Calculated properties

Compound  Symmetry  measured  Functional  Spin moment at the Ni site [μB]
double perovskite Ba$_{2}$NiWO$_{6}$  -  ordered moment 2.3 μB (perovskite, for Ni, neutron diffraction)  PBE+U  1.75
monoclinic TaNi$_{3}$  -  -  revPBE  0.00
L21 Ni$_{2}$HfAl  -  -  DFT (r2SCAN)  0.00
antiperovskite MgNi$_{3}$C  -  -  vdW-DF3-opt2  0.00
Fe2P-type Ni$_{2}$P  -  -  DFT (r2SCAN)  0.00
Ni3(BO3)2  Pnnm  -  r2SCAN+D4  1.66
LaNi12B6  Cmc21  -  vdW-DF3-opt2  0.00
Yb$_{2}$Ni$_{12}$P$_{7}$  P$\bar{6}$  -  PBE0  0.00